Simulation summary

Crystal & Symmetry & Case & Theory & Remark & Donor level below the CBM (HSE06) [eV] & HSE06 acceptor ionisation energy of the defect, measured from the top of the valence band [eV] & HSE06 energy separation between the deepest defect level and the nearest band edge [eV] \\
\hline
Ba3Ho2O6 & I4/mmm & Sn on Ho's site & the study of a defect in HSE06 (with r2SCAN's lattice and size correction) & 4f levels left out & 1.22 & 2.77 & 1.22 \\